Simulation summary

Within DFT (PBE), tetragonal RuCuAl4 in #97 is found to have a V/N of 15.5 Å³/atom.